Ca3 Cd1 O4 (Cmmm), -1% uniaxial strain parallel to [100] by GGA-PBEsol => distance from Ca to its farthest first-shell neighbor 2.384 angstrom, mean ε_trans 0.262 %
Mn3 O8 Pd2 (R-3m) by PBE+U => max. atomic spin moment ms 3.320 μ_B
HfTiN2 (P4/mmm), +2% biaxial strain in the (001) plane by GGA-PBEsol => mean atomic volume 10.8 Å³ per atom
Ga3AlN4 (P-43m), +1% uniaxial strain along [111], other dimensions held by GGA-PBEsol => mean distance to the closest neighbouring atom 1.920 angstrom, shortest Ga–neighbor distance in the first coordination shell 1.952 angstrom, distance from Ga to its farthest first-shell neighbor 1.959 angstrom
Co1 Ni4 Si10 (I4/m), at 2.5 GPa by GGA-PBEsol => mean atomic volume 12.7 Å³ per atom
ordered Zr₀.₂₅Ti₀.₇₅O₂ (P1), biaxial ε∥ = +1%, (001) plane by GGA-PBE (remark: doubtful) => directional harmonic mean hole mass ⟨1/mh*⟩⁻¹ 3.135 m_e
Al3P2As (P3m1) by GGA-PBE => single-crystal elastic constant C13 39.12 GPa, single-crystal elastic constant C33 153.6 GPa, single-crystal elastic constant C44 39.11 GPa, Poisson's ratio νH in the Hill approximation 0.259, empirical-model Hv 6.695 GPa, polycrystalline longitudinal elastic wave velocity vl 7.020 km s⁻¹
Al2 As3 In1 (P3m1) by PBE0@PBE => calculated minimum direct band gap 2.249 eV